Compound	Case	Theory	Remark	Result
wurtzite-structure GaN	stress-free, uniform polarization reversal through the layered hexagonal structure	GGA-PBEsol	-	P_s = ΔP/2 along the c axis 133.7 μC/cm2
freestanding ZrO2 membrane with (-111) faces and 4 cation layers, derived from the monoclinic P21/c polymorph	bare	HSE06 on r2SCAN+rVV10 geometries	not checked against measurements; the k-mesh can miss a band edge	E_vac − E_VBM averaged over both surfaces 7.54 eV; E_ea averaged over the two sides 2.48 eV; calculated band-gap energy (counting any surface states) 5.0 eV
the gas-phase ligand exchange NbF5 + BCl3 → NbClF4 + BCl2F	-	ωB97M-V//ωB97X-D3(BJ)	-	Eckart κ(T) for the highest transition state at T = 100 °C 1; Eckart κ(T) for the highest transition state at T = 200 °C 1; Eckart κ(T) for the highest transition state at T = 300 °C 1; Eckart κ(T) for the highest transition state at T = 400 °C 1
low-density a-InGaZnO4 model with ρ = 4.75 g·cm⁻³	In atom (bonded to 5 O; 3.80 Å from the defect) at an O vacancy holding one H (charge +1; as H on metal; the missing O was bonded to 1 In, 2 Ga and 1 Zn; nearest metals Ga at 1.9 Å, Ga at 2.2 Å, In at 2.3 Å, Zn at 2.5 Å and Ga at 3.0 Å)	r²SCAN	not checked against measurements; a learned potential made the glass; without the cell's charged background, about 0.2 eV higher per unit of positive charge; with the core hole its sign may differ	initial-state chemical shift of the In 1s binding energy from its mean in the defect-free film 0.30 eV; initial-state chemical shift of the In 1s XPS binding energy from the same atom's defect-free value 0.13 eV
the aqueous conversion of [Fe(C3H4N2)(OH)(H2O)4]⁺ (octahedral, quintet, ligand bound by 1 ring N, protonated at ring N) to [Fe(C3H4N2)(OH)(H2O)3]⁺ (trigonal bipyramidal, quintet, ligand bound by 1 ring N, protonated at ring N)	balanced by liquid water; ligand, in any protonation state: pyrazole	r2SCAN-D4/SMD//B3LYP-D4 with no outer waters	not checked against measurements	standard Gibbs energy change (ΔG°, 25 °C) 5.5 kJ/mol
aqueous cleavage of the Si-O bond of Si(OH)2-O in the ring Si(OH)2O(Si(OH)2O) (a cluster model of strained SiO2) by water	3 further explicit waters, in pure water, associative path	ωB97M-V/SMD//B3LYP-D4	this method missed its lab check	electronic energy of the post-reaction complex with respect to the separated reactants -140.0 kJ/mol
amorphous In-Zn oxide (In:Zn = 1:3)	Zn atom (bonded to 4 O at 1.98 to 2.03 Å), defect-free, quenched sample 2	r²SCAN	such values missed their lab check; a learned potential made the glass	⁶⁷Zn quadrupole coupling constant (C_Q) 16.4 MHz; electric field gradient asymmetry parameter 0.56
[VF(OH)(H2O)4]⁺ in aqueous solution	octahedral, triplet	B3LYP-D4/C-PCM with no outer waters	-	highest normal-mode frequency (harmonic) 3820 cm-1